Calculated properties

a tunnelling model on HSE06 with spin–orbit coupling predicts that B for Si in plane 2 (site 1, with 1 Ti and 4 Si as neighbours) at a contact of amorphous Ti0.50Si0.50 on Si, sample 11 has a common logarithm of the specific contact resistance ρc in Ω·cm² of -8.62.